Computed values

S substituting for O (3-fold site) in CaH2PbO2Br2 (Cm) (1 in 8) was studied in GW (G₀W₀@r2SCAN), where its theoretical largest eigenvalue gap in the neighborhood of the Fermi level equals 4.425 eV and its theoretical electronic gap between occupied and empty levels equals 4.425 eV.
Co-site Ni in gold cobalt oxide (AuCoO2) (P63/mmc) (substitution level 1/8) was studied in r2SCAN+rVV10, where its net spin magnetic moment per cell equals 1 μB and its highest spin magnetic moment among all atomic sites equals 1.322 μB.
A (110)-oriented surface of potassium gold carbide (KAuC2) (P4/mmm) (6.0 Å slab) was studied in HSE06 hybrid DFT, where its theoretical E_gap equals 3.3 eV.
Ba substituting for Sr in Sr2TiPd3As4 (P-4m2) (10% Ba) was studied in DFT (PBEsol), where its DOS near E_F (about ±0.4 eV) equals 0.467 states/eV per atom.
barium calcium rhodium germanide (BaCaRh6Ge4) (P6/mmm) was studied in DFT (PBEsol), where its E_form equals -0.7 eV/atom.
Within DFT (PBEsol), a neutral N vacancy defect (next to 1 Al and 3 Ga) in indium gallium aluminum nitride (InGa6AlN8) (F-43m) (32 atoms per supercell, pure elements as reference) is found to have a formation energy E_f of 4.2 eV.
La-site Hf in LaPd4Al intermetallic (Cmmm) (substitution level 1/6) was studied in r2SCAN+SOC (remark: doubtful: it includes the strain energy of another functional's geometry), where its substitution energy equals 2.0 eV.
Within r2SCAN+SOC, a (11-20)-oriented surface of yttrium zirconium nitride (YZrN2) (R-3m) (13.2 Å slab) is found to have a DOS near E_F (about ±0.2 eV) of 0.340 states/eV per atom.
A neutral Ir vacancy defect (next to 10 Ir and 2 Ta) in TaIr7 intermetallic (Fm-3m) (Ta-rich environment, 32 atoms per supercell) was studied in OFR2 (remark: doubtful: it includes the strain energy of another functional's geometry), where its formation energy E_f equals 2.0 eV.
The (110) surface of ZrAg2In (P4mm) (6.8 Å film) was studied in DFT (PBEsol), where its E_vac − E_F equals 4.2 eV.
the ordered Sr0.5Ca0.5O(110) surface (P4/mmm) (12.4 Å slab) was studied in rigid-ion Morse (force field), where its E_surf equals 0.6 J m-2.
A neutral Bi-on-La antisite (site 4 of 5) in MgLa14Bi (P4/mmm) (32-atom cell, from the pure elements) was studied in r2SCAN+D3(BJ)+SOC (remark: doubtful: it includes the strain energy of another functional's geometry), where its formation energy E_f equals -1.9 eV.